Computed values

r²SCAN on HSE06 geometries run on monoclinic ZrO2 [P21/c], C on O's site next to Y on Zr's site, charge 0, spin 1/2, on the O site with 3 Zr at a mean 2.09 Å, about C1 symmetry, nucleus: Zr with 7 O at 2.04 to 2.28 Å, 3.17 Å from the atom with the most spin (remark: the isotropic part is numerically unsure by about 3 MHz; the isotropic part lacks core polarization; in a test radical the isotropic part was over 25% off the all-electron value) finished: isotropic ⁹¹Zr hyperfine coupling a = -14.7 MHz
PBEsol on HSE06 geometries run on HZO [Pc], Si-vacancy pair (SiHf–VO), polar orthorhombic phase, Hf and Zr in alternate (001) planes, charge -1, spin 1/2, on the O site with 2 Hf and 1 Zr at a mean 2.11 Å, about C1 symmetry, nucleus: Zr with 7 O at 2.09 to 2.29 Å, 3.12 Å from the atom with the most spin (remark: the isotropic part is numerically unsure by about 3 MHz; the isotropic part lacks core polarization) finished: isotropic ⁹¹Zr hyperfine coupling a = 10.3 MHz
HSE06 run on baddeleyite-type hafnium oxide, Nb-Zr pair (NbHf–ZrHf), charge 0, spin 1/2, about C1 symmetry, nucleus: Zr with 7 O at 2.04 to 2.27 Å, part of the defect, 3.92 Å from the atom with the most spin (remark: hardly checked against measurements for such a metal; the isotropic part is numerically unsure by about 3 MHz; the isotropic part lacks core polarization) finished: isotropic ⁹¹Zr hyperfine coupling a = -1.07 MHz